## GaAs (001) (clean, c(4x4) beta reconstruction), reaction Zn(C2H5)2(g) → ZnC2H5* + C2H5* (dissociative adsorption) at the two atoms of one dimer (bare As and bare As), the dimer is the middle one of its block, 1.28 nm² cell
RPBE//r2SCAN+rVV10 results
remark: not checked against measurements
adsorption energy of the reactant before it reacts (negative values mean binding): 0.43 eV